Calculated properties

[DFT-LDA] vacancy-compensated In-doped Pca2₁ HfO2, In on 6.25% of cation sites and vacancies on 1.56% of O sites, film constrained in plane to the (111) net of the polar phase, biaxially strained by 0%, own lowest-energy orientation, alloy modeled by one Hf30In2O63 SQS (remark: not checked against measurements): energy relative to the polar orthorhombic Pca2_1 film = 0.0 meV per formula unit
[r2SCAN meta-GGA] antipolar Pbca phase of ZrO2 with Ga substituted on 6.25% of the cation sites and 1.56% of the O sites vacant for charge compensation, film constrained in plane to the (001) net of the polar phase, biaxially strained by 0%, own lowest-energy orientation, alloy modeled by one Zr30Ga2O63 SQS (remark: not checked against measurements): energy relative to the polar orthorhombic Pca2_1 film = 10.6 meV per formula unit